Simulation summary

| formula | space group | theory | mixing energy relative to CsPbBr3 and CsPbCl3 in the Cmcm structure [meV atom⁻¹] |
|---|---|---|---|
| BrCl5Cs2Pb2 | No. 8 | r²SCAN+SOC | 0.716 |